Calculated properties

| compound | theory | remark | result |
|---|---|---|---|
| the reaction CH3O* → HCHO* + H* on Ir(111) | harmonic transition-state theory on optB88-vdW//rev-vdW-DF2 | the same calculation in rev-vdW-DF2 missed its lab check on barriers | log10 k_fwd (s⁻¹) at 200 °C 10.7; log10 k_fwd (s⁻¹) at 300 °C 11.0; log10 k_fwd (s⁻¹) at 400 °C 11.3; log10 of the site-normalized backward rate constant in s⁻¹ at unit coverages, 300 °C 8.1 |
| H atom transfer from adsorbed CH₂CHCHCH₂ to the Al-terminated θ-CuAl₂(001) surface, leaving CH₂CHCHCH* | harmonic transition-state theory on rev-vdW-DF2 | this method missed its lab check on barriers | log10 k_fwd (s⁻¹) at 200 °C -3.0; log10 k_fwd (s⁻¹) at 300 °C -0.1; log10 k_fwd (s⁻¹) at 400 °C 1.9; log10 of the site-normalized backward rate constant in s⁻¹ at unit coverages, 300 °C 2.5; log10 of the reactive sticking coefficient at 300 °C -3.0 |
| the reaction SiFI3* → SiI3* + F* on Si-terminated MnP-type RhSi(011) (axes b < a < c) | harmonic transition-state theory on r2SCAN+rVV10//rev-vdW-DF2 | the same calculation in rev-vdW-DF2 missed its lab check on barriers; the path may rise further; only an estimate, as no saddle converged; a reactant or product has no intact minimum; further bonds break past the saddle | log10 k_fwd (s⁻¹) at 200 °C 8.2; log10 k_fwd (s⁻¹) at 300 °C 8.9; log10 k_fwd (s⁻¹) at 400 °C 9.5; log10 of the reactive sticking coefficient at 300 °C -0.7 |
| decomposition CNH₂* → CNH* + H* over Si-terminated IrSi(011), indexed with b < a < c | harmonic transition-state theory on rev-vdW-DF2 | this method missed its lab check on barriers | log10 k_fwd (s⁻¹) at 200 °C 2.8; log10 k_fwd (s⁻¹) at 300 °C 4.5; log10 k_fwd (s⁻¹) at 400 °C 5.7; log10 of the site-normalized backward rate constant in s⁻¹ at unit coverages, 300 °C 2.8 |